Formula & Space group & System & Theory & Remark & Result \\
\hline
Ga4As3Sb & Cm & +1.5% biaxial strain in the (001) plane, other dimensions held & DFT (PBEsol) & - & mean distance to the nearest neighbour 2.493 Å; shortest distance from As to its first shell of neighbours 2.449 Å; longest distance from As to its first shell of neighbours 2.514 Å \\
AuGaSSe & P$\bar{6}$m2 & on the lattice of InGaSSe & PBE+D3(BJ) & - & mean distance to the nearest neighbour 2.429 Å; mean distance from the Au site to its 4 nearest neighbours 2.537 Å \\
PbSnO$_{2}$ & Pma2 & +2% biaxial strain in the (001) plane, other dimensions held & rev-vdW-DF2 & - & mean distance to the nearest neighbour 2.165 Å; shortest distance from Sn to its first shell of neighbours 2.113 Å; longest distance from Sn to its first shell of neighbours 2.452 Å \\
Cd$_{2}$ZnS$_{2}$Se & Imm2 & +3% uniaxial strain along [100], other dimensions held & DFT (PBEsol) & - & mean distance to the nearest neighbour 2.432 Å; shortest distance from Zn to its first shell of neighbours 2.333 Å; longest distance from Zn to its first shell of neighbours 2.494 Å \\
SnBr$_{2}$ & Pnma & -3.6% biaxial strain in the (001) plane, other dimensions held & rev-vdW-DF2 & - & mean distance to the nearest neighbour 2.900 Å; shortest distance from Br to its first shell of neighbours 2.883 Å; longest distance from Br to its first shell of neighbours 2.934 Å \\
Sn$_{2}$GeGa$_{5}$ & P3m1 & on the lattice of Sn2GeSi5 & r2SCAN meta-GGA & - & mean distance to the nearest neighbour 2.607 Å; mean distance from the Ga site to its 4 nearest neighbours 2.612 Å \\
Sc$_{2}$InN$_{3}$ & P4/mmm & +4.5% uniaxial strain along [001], other dimensions held & DFT (PBEsol) & - & mean distance to the nearest neighbour 2.259 Å; shortest distance from N to its first shell of neighbours 2.253 Å; longest distance from N to its first shell of neighbours 2.463 Å \\
BaTeSe & Fmmm & +1% biaxial strain in the (010) plane, other dimensions held & DFT (PBEsol) & - & mean distance to the nearest neighbour 2.893 Å; shortest distance from Te to its first shell of neighbours 2.767 Å; longest distance from Te to its first shell of neighbours 2.767 Å \\
YAgSTe & Pmm2 & on the lattice of ScAgSTe & r2SCAN meta-GGA & - & mean distance to the nearest neighbour 2.619 Å; mean distance from the Y site to its 2 nearest neighbours 2.538 Å \\
LiFeP2O7 & P21 & -3% uniaxial strain along [001], other dimensions held & DFT (PBE) & not the ground state & mean distance to the nearest neighbour 1.609 Å; shortest distance from P to its first shell of neighbours 1.517 Å; longest distance from P to its first shell of neighbours 1.619 Å \\
InGa$_{2}$P$_{2}$Sb & I$\bar{4}$m2 & on the lattice of InGa2As2Sb & DFT (PBEsol) & - & mean distance to the nearest neighbour 2.533 Å; mean distance from the P site to its 4 nearest neighbours 2.544 Å \\
Nb$_{3}$Au & Pm$\bar{3}$n & -3% uniaxial strain along [111], other dimensions held & r2SCAN meta-GGA & - & mean distance to the nearest neighbour 2.655 Å; shortest distance from Nb to its first shell of neighbours 2.581 Å; longest distance from Nb to its first shell of neighbours 3.227 Å \\
YSc$_{4}$N$_{5}$ & Immm & +3% biaxial strain in the (001) plane, other dimensions held & DFT (PBE) & - & mean distance to the nearest neighbour 2.298 Å; shortest distance from N to its first shell of neighbours 2.274 Å; longest distance from N to its first shell of neighbours 2.408 Å \\
CdHgBr$_{4}$ & C2/m & on the lattice of CdHgCl4 & PBE+D3(BJ) & - & mean distance to the nearest neighbour 2.748 Å; mean distance from the Br site to its 3 nearest neighbours 2.761 Å \\
AsI$_{3}$ & P6$_{3}$ & on the lattice of PI3 & r2SCAN+D3(BJ) & - & mean distance to the nearest neighbour 2.591 Å; mean distance from the As site to its 3 nearest neighbours 2.591 Å \\
NaGaSSe & - & two-dimensional crystal, on the lattice of InGaSSe & DFT (PBE) & - & mean distance to the nearest neighbour 2.596 Å; height between the outermost atoms 5.794 Å; mean distance from the Na site to its 4 nearest neighbours 2.790 Å \\
MgCdF$_{4}$ & Cmmm & on the lattice of MgZnF4 & DFT (PBE) & - & mean distance to the nearest neighbour 1.952 Å; mean distance from the Cd site to its 6 nearest neighbours 2.157 Å \\
PtBi & P6$_{3}$/mmc & on the lattice of MnBi & DFT (PBEsol) & - & mean distance to the nearest neighbour 2.816 Å; mean distance from the Pt site to its 8 nearest neighbours 2.817 Å \\
VSn$_{3}$S$_{8}$ & - & two-dimensional crystal, +1.5% biaxial strain in its plane & DFT (PBEsol) & - & mean distance to the nearest neighbour 2.465 Å; height between the outermost atoms 2.953 Å; shortest distance from Sn to its first shell of neighbours 2.568 Å; longest distance from Sn to its first shell of neighbours 2.586 Å \\
Fe$_{3}$SSe$_{2}$ & Cmcm & on the lattice of Cu3SSe2 & DFT (PBE) & - & mean distance to the nearest neighbour 2.310 Å; mean distance from the Fe site to its first shell of neighbours 2.349 Å \\
GeBi$_{2}$Se$_{2}$Te$_{2}$ & - & two-dimensional crystal, +1% uniaxial strain in its plane, at right angles to a shortest lattice vector & DFT (PBE) & - & mean distance to the nearest neighbour 2.950 Å; height between the outermost atoms 10.81 Å; shortest distance from Se to its first shell of neighbours 2.900 Å; longest distance from Se to its first shell of neighbours 3.298 Å; transverse strain in the plane -0.291 % \\
InGaP2 & P3m1 & on the lattice of InGaAs2 & DFT (PBEsol) & - & mean distance to the nearest neighbour 2.498 Å; mean distance from the P site to its 4 nearest neighbours 2.548 Å \\
Co$_{4}$HfZrSi$_{4}$ & C2/m & +1.5% uniaxial strain along [001], other dimensions held & DFT (PBE) & - & mean distance to the nearest neighbour 2.383 Å; shortest distance from Si to its first shell of neighbours 2.247 Å; longest distance from Si to its first shell of neighbours 2.351 Å \\
Cd$_{4}$SnSe$_{5}$ & I4/mmm & on the lattice of Pb4SnSe5 & DFT (PBEsol) & - & mean distance to the nearest neighbour 2.935 Å; mean distance from the Cd site to its 6 nearest neighbours 3.025 Å \\